{"compound": "Ti2Pt3Zn", "space_group": "C2/m", "system": "(100) surface, slab thickness = 12.3 Å", "method": "DFT (LDA)", "remark": "doubtful: it includes the strain energy of another functional's geometry", "specific surface energy [J m⁻²]": 2.5}
{"compound": "Y3Cu4Zn2", "space_group": "C2/m", "system": "(110) surface, slab thickness = 7.8 Å", "method": "HISS", "remark": "doubtful: it includes the strain energy of another functional's geometry", "specific surface energy [J m⁻²]": 1.2}
{"compound": "SrMgZn", "space_group": "P4/nmm", "system": "(100) surface, slab thickness = 9.0 Å", "method": "r2SCAN+rVV10+SOC", "specific surface energy [J m⁻²]": 0.8}
{"compound": "Ru2AgCu3", "space_group": "Amm2", "system": "(010) surface, slab thickness = 3.8 Å", "method": "HISS", "remark": "doubtful: it includes the strain energy of another functional's geometry", "specific surface energy [J m⁻²]": 1.6}